Simulation summary

initially bare Si(100), with buckled dimers (p(2×2)), then modified (added Cl: 1.7 per nm²), recoil ejection of Cl from the surface, kick along the outward normal to the Cl atom, which has 1 Cl-Si bond to the surface and is outermost, 1.18 nm² cell at 0 K | PBEsol on r²SCAN geometries (remark: the same calculation in r2SCAN missed its lab check on differences between elements' cohesive energies) | ΔE for removal of neutral Cl to infinity (all atoms frozen) 4.35 eV
gas-phase reaction BCl₃ + HCOOH → BCl₂OCHO + HCl | ωB97M-V//ωB97X-D3(BJ) | ratio of the Eckart tunneling-corrected to the uncorrected rate constant for the highest TS at 100 °C 1 | ratio of the Eckart tunneling-corrected to the uncorrected rate constant for the highest TS at 200 °C 1 | ratio of the Eckart tunneling-corrected to the uncorrected rate constant for the highest TS at 300 °C 1 | ratio of the Eckart tunneling-corrected to the uncorrected rate constant for the highest TS at 400 °C 1
amorphous InGaZnO4 of low density (5.53 g/cm³), In atom (bonded to 5 O; 2.68 Å from the defect) at an O vacancy holding two H (charge +2; as one H on metal and a hydroxyl; the missing O was bonded to 1 In, 1 Ga and 1 Zn; nearest metals Zn at 1.9 Å, In at 2.1 Å, Ga at 2.7 Å, Zn at 3.4 Å and Zn at 3.4 Å) | r²SCAN (remark: not checked against measurements; a learned potential made the glass; without the cell's charged background, about 0.2 eV higher per unit of positive charge; with the core hole its sign may differ) | initial-state contribution to the In 1s binding energy shift from the average over In atoms in the defect-free film 0.20 eV | defect-induced initial-state shift in the In 1s binding energy of the same atom 0.47 eV
SiH4 adsorbed on a free monolayer of MoSe2, coverage 0.66 per nm², intact | r²SCAN+rVV10 | net Bader charge of the adsorbate -0.01 e | ΔE_vac on adsorption 0.00 eV
diamond (C), O on a lattice site, defect conc. 1E20/cm³, zero charge, 2 unpaired e⁻ | r²SCAN + T-matrix and Boltzmann transport (remark: this method missed its lab check; leaves out scattering by the defect's spin or reorientation) | average phonon-defect relaxation rate 1/τ at 4 THz, force-constant change only 0.27 ns⁻¹ | average phonon-defect relaxation rate 1/τ at 6 THz, force-constant change only 1.5 ns⁻¹ | average phonon-defect relaxation rate 1/τ at 8 THz, force-constant change only 6.0 ns⁻¹ | average phonon-defect relaxation rate 1/τ at 12 THz, force-constant change only 65 ns⁻¹ | average phonon-defect relaxation rate 1/τ at 16 THz, force-constant change only 150 ns⁻¹ | average phonon-defect relaxation rate 1/τ at 24 THz, force-constant change only 100 ns⁻¹
gaseous WCl5(NEtMe)⁻, doublet, anion of: pentachloro(ethylmethylamido)tungsten | ωB97X-D3(BJ) | minimum W–Cl distance between central atom and ligand 2.351 Å | longest W–Cl distance from the central atom to a ligand 2.407 Å | R_W–N 1.934 Å | smallest Cl–W–Cl bond angle 88 degrees | widest Cl–W–Cl angle 178 degrees | smallest ∠(Cl–W–N) 90 degrees
TiAl (P4/mmm, tetragonal), unsupported 0.92-nm-thick nanosheet with (111) faces, made, 4 atomic monolayers, 4-atom cell indexing | PBEsol on rescaled r²SCAN geometries (remark: functionals differ widely on its moments) | largest local magnetic moment on any atom 0.39 μB | minimum local magnetic moment (negative if antiparallel to the largest) -0.01 μB | sum of local magnetic moments per 8-atom cell 0.78 μB
gas-phase dissociation ZrCpCl3⁻ → ZrCpCl2⁻ + Cl | ωB97M-V//ωB97X-D3(BJ) (remark: not checked against measurements; a ground state's spin is unsure) | energy change on dissociation at 0 K 4.95 eV
silicon (amorphous, hydrogenated, 10 at.% H, cell formula H₁₂Si₁₀₈), reaction Si-H + H2 → Si-H + H2 of one molecule with one Si-H bond, at one 1.5 Å bond picked for a low product, with the attacked Si bonded to 1 H and 3 Si, and the leaving H to 1 Si | PBE0-D3(BJ) on r²SCAN+rVV10 geometries (remark: a learned potential made the glass) | calculated E_g(Γ) before the molecule arrives 2.33 eV | calculated HOMO–LUMO gap of the reactant-complex cell at Γ 2.34 eV | calculated zone-center band gap of the transition-state supercell 2.19 eV | calculated E_g(Γ) of the product cell 2.34 eV
NH₃ + SiH(OSiH₃)₃ → Si(NH₂)(OSiH₃)₃ + H₂ (in water), undissociated solutes at 1 mol L⁻¹ in pure water, no explicit solvent molecules | r²SCAN-D4/SMD//B3LYP-D4 (remark: checked against only a few measurements) | reaction free energy at 25 °C -45.1 kJ mol⁻¹
bare C54-TiSi2(001), reaction [C6H6N]* + HfCl4 → Cl* + [C6H6N]HfCl3 at a full inhibitor layer of aniline (bound by aniline → C6H6N* + H*; 4.5 per nm²), 1.57 nm² cell, gas at 10 Pa | transition-state theory on r²SCAN+rVV10 (remark: not checked against measurements; from a constrained structure, not a true saddle; the slab has a lower form; with estimated vibrations) | Arrhenius activation energy E_a with the adsorbed state as initial state, T = 250 °C 1.55 eV | log10 of the forward prefactor in s⁻¹ at 250 °C, with the adsorbed state as the initial state 13.1 | lg(k/s⁻¹) for the reaction starting from the adsorbed state, 250 °C -1.8 | log10 of the reaction probability at 250 °C -16.4
TaN/a-HfO₂/TaN metal–insulator–metal (MIM) stack with (001) electrode faces, interface number 1 | GGA-PBEsol (remark: one small model of the interface; the same calculation in HSE06 failed its lab check on electron barriers) | hole injection barrier from the electrode Fermi level into the oxide valence band 3.16 eV